First-principles data

Crystal & Symmetry & Method & Incompressibility [GPa] \\
\hline
BiAlTeCl₄ & I4̄ & DFT (r2SCAN) & 12 \\
BaLa₂ZnO₅ & I4/mcm & DFT (r2SCAN) & 118 \\